DFT results

DFT (LDA) predicts that Pd5Cu4 (I4/mmm) (-1% biaxial strain in the (100) plane) has a near-Fermi-level density of states (DOS, window half-width ≈ 0.2 eV) of 0.776 states/eV per atom. vdW-DF2 gives HfNi2Si2 (I4/mmm) (-1.5% uniaxial strain along [100]) a near-Fermi-level density of states (DOS, window half-width ≈ 0.2 eV) of 0.549 states/eV per atom, an energy relative to the unstrained structure of 1.482 meV per atom and an axial stress under uniaxial loading (tensile positive) of -2.054 GPa. DFT-PBEsol gives Ni3Co2 (Immm) a near-Fermi-level density of states (DOS, window half-width ≈ 0.2 eV) of 1.107 states/eV per atom and a DOS spin polarization near EF of -72.47 %. optPBE-vdW predicts that Co4Pt3Mn2 (C2/m) has a near-Fermi-level density of states (DOS, window half-width ≈ 0.2 eV) of 1.362 states/eV per atom, a DOS spin polarization near EF of -12.32 % and a max. atomic spin moment ms of 2.999 μ_B. v2-sregTM gives PbSn3Pd2Ca2 (Cm) a near-Fermi-level density of states (DOS, window half-width ≈ 0.2 eV) of 0.374 states/eV per atom. optB86b-vdW predicts that Al2Pd5Lu (I4/mmm) has a near-Fermi-level density of states (DOS, window half-width ≈ 0.2 eV) of 0.255 states/eV per atom. DFT (LDA) gives Si3C2 (I-4m2) a near-Fermi-level density of states (DOS, window half-width ≈ 0.2 eV) of 0.410 states/eV per atom. DFT-r2SCAN predicts that GaPbPt4Y2 (P-3m1) has a near-Fermi-level density of states (DOS, window half-width ≈ 0.2 eV) of 0.533 states/eV per atom.